When the monoclinic Bi2 Sb2 Se3 Te3(0 1 0) surface (space group Cm) (d<sub>slab</sub> = 8.4 Å) is calculated with LDA, the IP is 5.17 eV.
When orthorhombic Ag2 Cl5 Na3 (space group Immm) is calculated with PBE0+D3(BJ), the calculated band gap E<sub>g</sub> is 4.20 eV.
When a sheet of 2H-WTe2 (space group P63/mmc) (2 layers) is calculated with rev-vdW-DF2, the IP is 4.83 eV.
We ran PET-OMAD-S (machine-learned potential) on the (110) surface of zinc-blende SiGe (space group F-43m) (4.0 Å film, hydrogen-capped) and found that its surface energy referenced to the bulk and molecular H<sub>2</sub> is 0.216 J/m².